compound	space group	system	theory	result
ferroelectric orthorhombic zirconia	-	Mo-for-Zr substitution (Mo_Zr)	r²SCAN with HSE06 band edges	unpaired electrons (charge -4) 0.00
Rb2PdF6	#225	missing F atom (V_F)	r²SCAN with HSE06 band edges	unpaired electrons (charge +1) 0.00; unpaired electrons (charge 0) 1; unpaired electrons (charge -1) 0.00